Simulation summary

crystal & system & theory & remark & second-moment width √M$_2$ of the full In, Ga and H ESR hyperfine envelope [mT] & root-mean-square width of the entire electron spin resonance spectrum arising from indium, gallium and hydrogen hyperfine interactions (neglecting the nucleus that broadens it most) [mT] & spin participation ratio (as a fraction of a cell of about 170 atoms) \\
\hline
InGaZnO$_4$ with an amorphous structure & interstitial H (charge 0; as H on metal; nearest metals Zn at 2.0 Å, Ga at 2.3 Å, Ga at 2.5 Å, Zn at 2.6 Å and Zn at 2.7 Å) & r²SCAN & not checked against measurements; a learned potential made the glass; the structure isn't a minimum in HSE06; this form is never the stable one in HSE06 & 20.7 & 4.3 & 0.027 \\